{"compound": "Nb3CN2", "space_group": "C2/m", "system": "+3.6% uniaxial strain along [001]", "method": "DFT (PBE)", "theoretical band gap [eV]": 0.00}
{"compound": "CoTiSi", "space_group": "Pnma", "system": "-1.5% axial strain in the [010] direction", "method": "optB88-vdW", "theoretical band gap [eV]": 0.00}